At the mBJ level, MnPdTeO6 (P-31c) shows a calculated mBJ band gap of 1.49 eV. At the r²SCAN+U level, Gd2ZnTiO6 (P21/c) shows a ρ_calc of 7.46 g/cc and an energy above the convex hull of competing phases of 15 meV/atom. At the DFT-HSE06 level, Sr2Fe3O8 (strontium iron oxide) (P-1) shows a calculated smallest valence-to-conduction band separation at the same k-point of 2.43 eV. According to phonons at Γ and the response to a field (r²SCAN), Mg2Sn2As3P (C2) has a static dielectric constant used in AMSET of 11.7 and a polar phonon effective energy ħω_eff of 34 meV. According to DD-r²SCANH, Mg2(BO3)F (Pnma) has an Eg^dir − Eg (DD-r2SCANH) of 0.03 eV. At the DFT-r2SCAN level, Ba5SrO6 (barium strontium oxide) (C2/m) shows a compression modulus of 78 GPa. According to DFT-r2SCAN, Cu2ZnSiTe2S2 (C2) has a largest principal value of the r2SCAN BTE lattice thermal conductivity tensor at room temperature of 5.91 W/(m·K). According to optB86b-vdW, Mg5In3 (Cmmm) has a net magnetic moment μ of 0.00 μB/atom. According to r²SCAN+rVV10, Ag2BeGeSe4 (I-4) has a V/N of 22.6 Å^3/atom. According to DFT-r2SCAN, NaTi2O4 (sodium titanium oxide) (Pnma) (remark: the magnetic order is undecided) has a net magnetic moment μ of 0.14 μB/atom. According to DFT-r2SCAN, BiTiRuO6 (bismuth titanium ruthenium oxide) (P312) has a ρ_calc of 6.63 g/cc, an energy above the convex hull of competing phases of -3 meV/atom and a crystal binding energy relative to isolated atoms of 5.27 eV atom⁻¹. According to AMSET without the carriers' screening of phonons (r²SCAN's bands fitted to HSE06's, with spin-orbit coupling), Cd3Se2S (Cc) has a Fröhlich scattering fraction for holes in the impurity-free crystal at room temperature of 92 %, a p-type power factor anisotropy at room temperature (AMSET, best-axis peak over worst-axis value at the same doping) of 1.2, a maximum p-type power factor along the best axis at room temperature from AMSET of 5.9 μW/(cm K²), a hole conductivity σp from AMSET (10¹⁹ holes/cm³, 300 K) of 29 S/cm and a hole drift mobility μ computed using AMSET at a carrier density of 10¹⁹ cm⁻³ and 300 K of 18 cm²/(V s). According to DFT-r2SCAN, MnRhGe (Ima2) has a ρ_calc of 8.68 g/cc, an energy above the convex hull of competing phases of -81 meV/atom, a crystal binding energy relative to isolated atoms of 4.71 eV atom⁻¹ and a DOS(EF) of 0.37 per eV per atom. According to Eliashberg theory (on r²SCAN's linear response, with PBEsol's spin-orbit correction), Ba2GaSn3 (P3m1) (spin-orbit: if heavy) has a superconducting critical temperature Tc (isotropic Migdal–Eliashberg, r2SCAN, with any spin–orbit coupling correction) of 3.2 K, an anisotropic Eliashberg Tc (r2SCAN, with any spin-orbit correction) of 3.4 K, a λe-ph of 0.854, a logarithmically averaged phonon energy ħω_log of 6.6 meV, a linear specific heat coefficient γel (r2SCAN, incl. any SOC correction) of 8.51 mJ/(mol K²) and a London magnetic penetration depth of the defect-free crystal (r2SCAN plus any SOC correction) of 125 nm. At the G0W0@PBEsol level, beta-manganese monoboride shows a PBEsol+G0W0 quasiparticle lifetime of electrons 2 eV above the Fermi level of 3.8 fs, an electron inelastic mean free path at 2 eV (G0W0 on top of PBEsol) of 0.9 nm, an electron inelastic mean free path at 5 eV (G0W0 on top of PBEsol) of 0.4 nm, a quasihole lifetime at 2 eV from one-shot GW on top of PBEsol of 3.8 fs, an inelastic mean free path λh for holes at 2 eV from one-shot GW with a PBEsol starting point of 0.9 nm and a PBEsol-based G₀W₀ electron inelastic mean free path ratio (majority over minority spin) at 2 eV of 5.8. At the DFT-r2SCAN level, a (011)-oriented surface of PdSnAs (palladium tin arsenide) (P2_1/c) shows a work function Φ of 4.37 eV. At the Boltzmann equation in the hybrid HSE06 level, Hg3CdTe4 (mercury cadmium telluride) (P-43m) (temperature: 300) shows a HSE06-BTE ⟨κl⟩ at room temperature of 1.10 W/(m·K), a lattice thermal conductivity along the least conductive direction at room temperature (BTE, HSE06) of 1.10 W/(m·K), a ratio of maximum to minimum directional lattice thermal conductivity at room temperature from the Boltzmann transport equation with HSE06 of 1.00 and an average phonon linewidth as a percentage of frequency at room temperature from a BTE calculation at the HSE06 level of 6.10 %. According to DFT-r2SCAN, Sr3CaPd (Cm) has an E_f of -0.28 eV atom⁻¹. According to DFT-HSE06, β-germanium nitride has a calculated smallest valence-to-conduction band separation at the same k-point of 3.74 eV, a calculated E_gap with SO coupling of 3.74 eV, a ρ_calc of 5.29 g/cc and an energy above the convex hull of competing phases of -87 meV/atom. Experimentally, Ge3N4 (phase not stated) has a density of 5.2 g/cm³. At the perturbation theory (r²SCAN) level, RbAs (rubidium arsenide) (P2_12_12_1) shows a high-frequency dielectric constant used as input to AMSET of 6.4. At the an optimally tuned hybrid with spin-orbit coupling level, ScGa3N4 (scandium gallium nitride) (Cm) shows a calculated band gap of 3.57 eV. At the r²SCAN+rVV10 level, ZnAlON (P3m1) shows a net magnetic moment μ of 0.00 μB/atom. At the DFT-r2SCAN level, ScFe6Ge4 (scandium iron germanide) (R-3m) shows a shear modulus G of 71 GPa and an E-modulus of 182 GPa. According to DFT-r2SCAN, intermetallic Pt5Ag (P-3m1) has a shear modulus G of 57 GPa and an E-modulus of 157 GPa. At the DFT-r2SCAN level, the (112) surface of Fe2CoCu (I4/mmm) shows a work function Φ of 4.90 eV. According to DFT-HSE06, BaAl2O(BO3)2 (R32) has a V/N of 14.9 Å^3/atom. At the DFT-r2SCAN level, CdAl4As4S (R3m) shows a V/N of 23.6 Å^3/atom. At the Meep, on r²SCAN level, Ba3Cu4As4 (barium copper arsenide) (C2/m) shows a wire-grid polarisation extinction ratio for 365 nm light of 21.2 dB and a transmission of the wire grid at 365 nm of 67 %. According to DFT-HSE06, AgMg2AlTe4 (silver magnesium aluminum telluride) (I-4) has an E_f of -0.76 eV atom⁻¹. At the DFT-r2SCAN level, a (210)-oriented surface of MgSc2S4 (magnesium scandium sulfide) (Fd-3m) shows an E_surf of 0.82 J/m². According to DFT-r2SCAN, BaGeSi3O9 (P-6c2) has a clamped-ion dielectric permittivity ε(∞) of 2.80, a lowest zone-center optical phonon frequency of 70 cm^-1, a highest Γ-point phonon frequency including LO–TO splitting of 1147 cm^-1 and an average polar-mode frequency ⟨ω⟩ of 129 cm^-1. At the r²SCAN+U level, MgNiF6 (magnesium nickel fluoride) (R-3) shows a Γ_4ph/Γ_total of heat-carrying phonons at room temperature (r2SCAN+U, BTE) of 10.5 %.